First-principles data

compound	space group	functional	result	measured
Bi₆O₅F₈	P1	r²SCAN	shortest Bi–F bond length 2.22 angstrom; shortest Bi–O bond length 2.22 angstrom	-
Ba₂SrPt₂	P4/mbm	r²SCAN	⟨ε2^inter⟩ (800–2500 nm) 19	-
Sr₂Mg₂Zn₃	C2/m	r²SCAN	reflectance at a wavelength of 450 nm 66 %; reflectance at a wavelength of 550 nm 71 %; reflectance at a wavelength of 633 nm 74 %; reflectance at a wavelength of 650 nm 74 %	-
Pd₈As₂Se	C2/m	r²SCAN	real part of the dielectric function at 633 nm -2.8; ε″(633 nm) 15	-
Ca2Mn(AsO4)2·2H2O	P21/c	r²SCAN+U shifted to the HSE06 gap	long-wavelength refractive index 1.72; optical dielectric constant 2.95; RI at 589 nm 1.74; long-wavelength birefringence 0.025; birefringence at a wavelength of 589 nm 0.025; Abbe coefficient 53	refractive index 1.711 (brandtite, at 589 nm, single value)
Nb₅Mo₄Pd	P4/mmm	r²SCAN	formation energy -0.13 eV per atom	-
BaSr₃Ir₂	C2/m	r²SCAN+rVV10	Ba atomic magnetic moment μ(Ba) 0.03 μ_B	-
Sc3Pd2Cu	P-3m1	r²SCAN	wavelength of the dip in R(λ) 440 nm; dip reflectivity R_dip 24 %	-
Ca2GaGeAs	P21/m	r²SCAN+rVV10	real part of the dielectric function at 633 nm 10; ε″(633 nm) 14	-
Ca₂AgAu₃Zn₄	P-4m2	r²SCAN	density of states at the Fermi level 0.39 per eV per atom	-
Sc3Rh2In	P4/mmm	r²SCAN	Sc 3d electron count per atom (filled states) 1.8; mean energy of the filled scandium 3d states measured from the Fermi level -2.47 eV; Rh 4d electron count per atom (filled states) 8.4; mean energy of the filled rhodium 4d states measured from the Fermi level -3.02 eV; In 5s electron count per atom (filled states) 1.2; mean energy of the filled indium 5s states measured from the Fermi level -5.86 eV	-
Sr3Al2Si4	C2/m	r²SCAN	elastic stiffness constant C46 -1.8 GPa	-